GeSc2Te4 (Cmme) by DFT-PBE → formation energy from the elements -0.81 eV atom⁻¹